DFT results

formula & space group & system & functional & result & expt. \\
\hline
monoclinic Sr₂HfZrO₆ & P2₁/m, No. 11 & - & r2SCAN meta-GGA & density 6.52 g/cm3; formation energy with respect to competing phases 0 meV/atom; atomization energy per atom 6.89 eV per atom & - \\
hexagonal ZnWN₂ & P6₃/mmc, No. 194 & - & HSE06 hybrid DFT & V/N 9.9 Å^3/atom & - \\
orthorhombic lithium orthomolybdate (Li₂MoO₄) & Pmn2₁, No. 31 & - & r²SCAN+rVV10 & density 3.18 g/cm3; atomization energy per atom 5.24 eV per atom & Li2MoO4 (R-3): density = 3.03 g/cm³ (single crystal) \\
tetragonal AgZnVO₄ & I4̄, No. 82 & - & G0W0 from r²SCAN, before the exciton & calculated G0W0 band gap without excitonic effects 4.18 eV & - \\
tetragonal HgZrAs₂O₈ & I4̄, No. 82 & temperature: 300 & Boltzmann equation in PET-MAD (on a structure that the potential relaxed and DFT didn't) & average κ_L at 300 K (MLIP, BTE) 4.80 W/mK; phonon thermal conductivity in the direction of highest conductivity at 300 K from Boltzmann transport calculations with an ML potential 5.70 W/mK; LTC in the most thermally resistive direction at 300 K from the phonon Boltzmann equation with MLIP force constants 2.90 W/mK; lattice thermal conductivity anisotropy ratio κ_max/κ_min at 300 K (BTE, machine-learned potential) 1.95; direction-averaged LTC in the isotopically pure limit at 300 K (MLP-based phonon BTE) 4.80 W/mK; phonon ⟨Γ/ω⟩ at 300 K (MLIP, BTE) 1.5 % & - \\
normal spinel magnesium thioindate & - & - & HSE06 hybrid DFT & calculated E_g 2.75 eV & - \\
MoO2Cl2 & Cmc21 & - & the Bethe-Salpeter equation (on r²SCAN's bands) & lowest singlet exciton binding energy from the Bethe–Salpeter equation 1.166 eV; energy separation from S_1 to the first bright excitonic state 454 meV; total oscillator strength density of the lowest-lying bright exciton 0.23 per nm³; oscillator strength f of the lowest-energy bright exciton, maximized over light polarization 0.7 per nm³; singlet–triplet energy gap ΔE_ST 471.6 meV & - \\
tetragonal PtCu₄Al₂ & I4/mmm, No. 139 & - & r2SCAN meta-GGA & heat of formation -0.37 eV per atom & - \\